crystal; symmetry; system; functional; result
Na2S4TaV; P-6m2; -; HSE06; "lowest photon energy hν with α ≥ 10 μm⁻¹ 1.907 eV; reflectivity at 589 nm 36.39 %; refractive index at 589 nm 3.865; optical extinction coefficient at a wavelength of 589 nm 0.798; refractive index at 193 nm 2.359; optical extinction coefficient at a wavelength of 193 nm 1.843"
FeMgPd6; P4/mmm; biaxially strained by -2% in the (001) plane; EAM (force field); cell volume per atom 15 Å3/atom